We ran harmonic transition-state theory on RPBE//rev-vdW-DF2 on the reaction Ir(acac)(CO)2* → Ir(acac)(CO)* + CO* on Ir(111) precovered with 5.6 CO per nm² (1.61 nm² cell, acac: acetylacetonate) (remark: may be too fast, as any rise to the separated fragments isn't counted; the reactant is unbound in this method, so this means little) and found that its log10 of the forward rate constant in s⁻¹ at 200 °C is 7.3, its log10 of the forward rate constant in s⁻¹ at 300 °C is 8.4 and its log10 of the forward rate constant in s⁻¹ at 400 °C is 9.2.
When the reaction SiH4* → SiH3* + H* on Si-terminated NiSi2(111) precovered with 1.7 PF3 per nm² (1.15 nm² cell) is calculated with harmonic transition-state theory on optB88-vdW//rev-vdW-DF2 (remark: the same calculation in rev-vdW-DF2 missed its lab check on clean surfaces' barriers), the log10 of the forward rate constant in s⁻¹ at 200 °C is 3.6, the log10 of the forward rate constant in s⁻¹ at 300 °C is 4.9, the log10 of the forward rate constant in s⁻¹ at 400 °C is 5.9 and the log10 of the probability of reaction per impinging gas molecule at 300 °C, provided the layer does not block it is -6.1.
We ran harmonic transition-state theory on rev-vdW-DF2 on MoF₆* → MoF₅* + F* on Mo(110) already carrying 23.2 × 10¹⁴ B adatoms/cm² (1.12 nm² surface supercell) (remark: this method missed its lab check on clean surfaces' barriers; only an estimate, as no saddle converged) and found that its log10 of the forward rate constant in s⁻¹ at 200 °C is 11.0, its log10 of the forward rate constant in s⁻¹ at 300 °C is 11.3, its log10 of the forward rate constant in s⁻¹ at 400 °C is 11.6 and its log10 of the reactive sticking probability at 300 °C is 0.0.
We ran harmonic transition-state theory on rev-vdW-DF2 on the reaction Ru(CH3)Cp(CO)2* → Ru(CH2)Cp(CO)2* + H* on Ru(0001) precovered with 10.1 H per nm² (1.59 nm² surface supercell) (remark: this method missed its lab check on clean surfaces' barriers; the search may have missed a lower arrangement of the layer; may be too fast, as any rise to the separated fragments isn't counted) and found that its log10 of the forward rate constant in s⁻¹ at 200 °C is 9.0, its log10 of the forward rate constant in s⁻¹ at 300 °C is 9.7, its log10 of the forward rate constant in s⁻¹ at 400 °C is 10.2 and its log10 of the probability of reaction per impinging gas molecule at 300 °C, provided the layer does not block it is 0.0.